DD-RSH-CAM predicts that Ba2SrI6 (space group P-62m) (+0.8% uniaxial strain along [11-20]) has a calculated E$_g$ (direct) of 4.455 eV.
r2SCAN gives Y$_5$ScNi$_2$Zn$_4$ (space group C2/m) ((001)-plane biaxial strain: +3%) an a-axis length of 10.21 Å, a b lattice parameter of 7.140 Å, a c-axis lattice parameter of 7.524 Å, a ρ of 5.585 g cm⁻³, a ⟨d$_{NN}$⟩ of 2.896 Å and a distance from scandium to the closest atom in its first coordination shell of 2.951 Å.
HSE06 gives Nb3Ru2Mo3 (space group Immm) a DOS within ~0.2 eV of E$_F$ of 0.779 states/eV per atom.
r2SCAN predicts that BaZrPbO$_5$ (space group C2/c) has a strong-absorption onset (α = 10 μm⁻¹) of 2.599 eV, a reflectivity R(λ = 589 nm) of 18.10 %, a n at 589 nm of 2.474, a n at 193 nm of 2.140 and a k (193 nm) of 1.124.
r2SCAN gives In$_4$SiO$_8$ (space group C2/m) a formation energy of -1.92 eV atom⁻¹.
PBEsol gives Fe$_2$CoNiGe$_8$ (space group Immm) a mean atomic volume of 16.4 Å3/atom.
PBEsol gives Rh$_2$MnIn (space group P4/mmm) (parallel spin configuration) a magnetization M of 1.08 Bohr magnetons per atom.
WC gives Hf$_6$ScGaN (space group P3m1) (remark: doubtful: it includes the strain energy of another functional's geometry) a formation energy of -0.47 eV atom⁻¹.